rev-vdW-DF2 run on hydroxylated α-cristobalite SiO2(101) (single silanols, 4.9 OH/nm²), band of the bend of OH bonded to Si (mixed with the Si-O stretch of OH bonded to Si; motion of the slab's own bonds; the 3rd highest in wavenumber of 3 such; one mode per cell) at the reacting site before the step Mg-O-H* + HfCl4 → Mg-O-HfCl3* + HCl (earlier: MgCp2 binds at O-H and loses Cp as CpH, then H2O replaces the grafted group's Cp with OH, releasing CpH), computational cell 1.6 nm² in area (remark: not checked against measurements; other bonds also changed, which the equation doesn't show) finished: integrated IR absorption intensity per cell, polarised along the surface normal = 2.9 km/mol